Calculated properties

TmMn<sub>4</sub>Ge<sub>2</sub> (space group R-3m, No. 166) | r2SCAN | volume per atom: 16.5 Å³ per atom
SrTiF6 (space group P-31c) | r²SCAN+U | volume per atom: 16.3 Å³ per atom
TiMn<sub>6</sub>Sn<sub>5</sub>Ge (space group P6mm, No. 183) | r2SCAN | volume per atom: 18.0 Å³ per atom
PbBrCl (space group Pnma, No. 62) | HSEsol | volume per atom: 26.8 Å³ per atom